compound & case & method & remark & result \\
\hline
amorphous HfO2 with 6.7 F per nm² & reaction HfCl4 → HfCl4* (between the inhibitors) at a full inhibitor layer of aniline (bound by aniline → aniline*; 3.3 per nm²), less one molecule per cell,, 1.19 nm² cell, gas at 10 Pa & transition-state theory on r2SCAN+rVV10 & not checked against measurements; a lower path may exist; from a constrained structure, not a true saddle; one patch of a glass that a learned potential made; the product can fall back, so it assumes a further step that takes 1 s; the slab has a lower form; the top may be a constrained point on the way into the layer; with estimated vibrations & log10(net TOF / s⁻¹) at 150 °C, without competing reactions 4.0; log10(net TOF / s⁻¹) at 250 °C, without competing reactions 3.7; log10(net TOF / s⁻¹) at 350 °C, without competing reactions 1.2 \\
clean TiN(100) surface & reaction Y(MeCp)3 → C18H20Y* + H* (by C-H scission, on the surface's metal atoms; Y(MeCp)3 = tris(methylcyclopentadienyl)yttrium), supercell area of 1.16 nm² & RPBE//r2SCAN+rVV10 & not checked against measurements & energy of the adsorbed products relative to the separated reactants 1.01 eV \\